DFT results

r²SCAN+rVV10 run on β-Si3N4(0001) with a mixed termination of 6.0 NH2 nm⁻² and 6.0 NH nm⁻², etch step (*N)2SiF2 + HF(g) + iPrOH(g) → (*N)SiF3 + *NH + CH3(CH(CH3)(OH))(g) (HF breaking the Si-N back bond, with iPrOH as the proton's relay; once the site has reacted with 1 HF; the site also has a dative bond to *NH2), simulation box with 1.50 nm² in-plane area (remark: not checked against measurements) finished: ΔE (separated reactants → separated products) = -0.72 eV, final-state energy relative to the separated reactants (products still adsorbed) = -1.31 eV
DD-PBE0 on HSE06 geometries run on wurtzite GaN (P63mc), Ga on N's site, charge +2, spin 1, about C3v symmetry, nucleus: N with 4 Ga at 1.92 to 1.95 Å, 6.41 Å from the atom with the most spin, mean of 6 alike (remark: the sign means little, as η is near 1) finished: ¹⁴N nuclear quadrupole coupling constant = -0.16 MHz
RPBE run on Ni diffusion within the Σ5 symmetric tilt grain boundary with (310) boundary plane and [001] tilt axis in fcc Al (remark: the same calculation in r2SCAN missed its lab check) finished: segregation energy referenced to the solute's lowest-energy site in bulk Al (negative values favor segregation) = -0.79 eV
one-shot HSE06 on r²SCAN+rVV10 orbitals and geometries run on free-standing (111) slab of polar orthorhombic (Pca21) Hf0.5Zr0.5O2 with 5 cation layers, c-axis polarization, Hf and Zr occupying alternate planes, 1×2 lateral cell, adsorbed F⁻ on the positive face and F on O sites on the negative face, each at a coverage of 3 per 91 Å² (remark: not checked against measurements; the k-mesh can miss a band edge) finished: electron affinity (EA) based on the bulk conduction band edge, on the face with positive polarisation charge = 2.20 eV, bulk-based EA of the negatively polarized surface = 1.61 eV
r²SCAN + T-matrix and Boltzmann transport run on diamond cubic Si (Fd-3m), interstitial Ag, charge +1, no free-carrier scattering, 1e20 defects/cm³ (remark: this method missed its lab check on dopants that give free carriers) finished: κ_L (300 K, massless defect, IFC perturbation only) = 117 W/(m·K)
scalar-relativistic r²SCAN run on an isolated pair of neutral S and Cl atoms, lowest electronic state found, head-on collision, by centre-of-mass energy (remark: not checked against measurements) finished: apsis of the collision at 1 eV = 1.548 angstrom, apsis of the collision at 3 eV = 1.488 angstrom, apsis of the collision at 10 eV = 1.357 angstrom, apsis of the collision at 30 eV = 1.179 angstrom, apsis of the collision at 100 eV = 0.936 angstrom, apsis of the collision at 300 eV = 0.666 angstrom
scalar-relativistic CCSD(T) run on neutral Ne atom interacting with a neutral Kr atom in vacuum, pair energy minus the sum of the isolated-atom energies, lowest state found (remark: the same calculation in r2SCAN missed its lab check on noble gases' repulsion below 80 eV) finished: interatomic potential at 0.45 Å = 1010.0 eV, interatomic potential at 0.5 Å = 756.4 eV, interatomic potential at 0.6 Å = 446.3 eV, interatomic potential at 0.7 Å = 264.8 eV, interatomic potential at 0.8 Å = 159.0 eV, interatomic potential at 0.9 Å = 99.06 eV
RPBE//rev-vdW-DF2 run on the reaction SiI3N(CH3)2* → N(CH3)2* + SiI3* on Si-terminated TiSi(210) (axes b < c < a) (remark: only an estimate, as no saddle converged; further bonds break past the saddle) finished: activation energy from the adsorbed reactant = 1.16 eV, transition-state energy referenced to the vapor-phase reactant = 1.24 eV
LC-ωPBE-D3(BJ)/SMD//B3LYP-D4 run on H2O2-induced oxidation in water of the Ge–Si linkage in a GeHF2–SiH3 cluster representing SiGe, 3 additional explicit water molecules, 1 M etchant, stepwise oxidation (remark: this method missed its lab check; ωB97M-V's barriers for Ge and SiGe are far above those from measured etch rates) finished: ΔG‡(25 °C, largest rise from reactants or any earlier minimum) = 126.2 kJ/mol, log₁₀(k_TST/s⁻¹) per bond (25 °C, [etchant] = 1 M) = -9.3
r²SCAN run on a-In–Ga–Zn–O with cation ratio In:Ga:Zn = 3:1:2, In atom (bonded to 6 O; 3.87 Å from the defect) at interstitial H (charge +1; as a hydroxyl; nearest metals Zn at 2.3 Å, Ga at 2.4 Å, Zn at 2.7 Å, In at 2.8 Å and Ga at 2.9 Å) (remark: not checked against measurements; a learned potential made the glass; without the cell's charged background, about 0.2 eV higher per unit of positive charge; with the core hole its sign may differ) finished: initial-state In 1s core-level shift (CLS) from the mean In binding energy in the defect-free film = 0.89 eV, initial-state indium 1s core-electron binding energy minus that of the same atom without the defect = 0.01 eV
r²SCAN+rVV10//rev-vdW-DF2 run on surface reaction HF_ads + O_ads → OH_ads + F_ads on Ir(111) (remark: not checked against measurements) finished: Δ_rE for separately adsorbed species = 0.05 eV
LDA run on boron-doped wurtzite Al0.67Sc0.33N (8.33% of cation sites), uniform switching path through layered-hexagonal, (0001) film, ε_biax = -2%, one quasirandom Al28Sc16B4N48 cell (remark: not checked against measurements) finished: transition-state energy for polarization switching, relative to the initial polar state = 247.4 meV per formula unit, reaction energy of polarization switching, E_final − E_initial, without dopant rearrangement = 14.8 meV per formula unit
HSE06 (relaxed in HSE06) run on molecular O2 trapped interstitially in an amorphous In/Ga/Zn oxide, In:Ga:Zn = 10:1:1, at a site beside a void where it rests at charge 0 as a triplet O2 molecule, with O bonded to In at 2.54 Å, and O bonded to Zn at 2.39 Å, Fermi level at the conduction band minimum, against O2 gas (remark: a learned potential made the glass; not checked against measurements, and a related check on crystals missed; without dispersion; one site in one model; the glass itself moved as HSE06 relaxed it) finished: E_f (q = -1) = 0.71 eV, E_f (q = -2) = 0.49 eV
a mean-field microkinetic model on optB88-vdW//rev-vdW-DF2 (worse than guessing on published processes) run on thermal atomic layer deposition of IrAl from IrH(PF3)4, followed by Al(CH3)2Cl and then H2, on the mixed Al/Ir-terminated IrAl(110) surface, doses: 10 Pa for 2 s then 100 Pa for 10 s then 100 Pa for 10 s, with 5 s purges (remark: this model missed its lab check; growth from the precursor alone may be false; no growth of IrAl, with solid C favoured; that may be false, as this functional puts deposition too far uphill; not yet steady) finished: net Al GPC at 300 °C = 0.0095 atoms/nm², net Ir GPC at 300 °C = 0.00 atoms/nm²
HSE run on diamond (C), substitutional Mo, using elemental reference phases for the atomic chemical potentials (remark: a hybrid suits this metal reservoir poorly; not checked against measurements) finished: defect formation energy at mid-gap = 12.05 eV, ground-state defect charge for E_F − E_V = E_g/2 = 0.00 e, formation energy at the VBM for charge state +2 = 11.16 eV, formation energy at the VBM for charge state +1 = 11.29 eV, formation energy at the VBM for charge state 0 = 12.05 eV
rev-vdW-DF2 run on surface-bound C2H5 on the mixed Al/Co-terminated (110) plane of CoAl, slab area 0.91 × 10⁻¹⁴ cm² per cell (remark: not checked against measurements; a forced packing, past saturation) finished: average formation energy per adsorbate with respect to CH4 and H2 gases, 9.9 adsorbates/nm² = 2.10 eV, average formation energy per adsorbate with respect to CH4 and H2 gases, 11.0 adsorbates/nm² = 2.48 eV